Within B3LYP-D4/C-PCM with 12 explicit outer waters, [Cu(CN)2(H2O)2]- in aqueous media (seesaw, singlet, ligand bound by 2 C; ligand, in any protonation state: cyanide) is found to have a mean copper–ligand carbon bond length of 1.922 Å, a mean Cu–O(water) bond distance of 2.414 Å, a number of H-bonds donated to outer-shell waters of 4 and a no. of H-bonds accepted from outer H₂O of 7.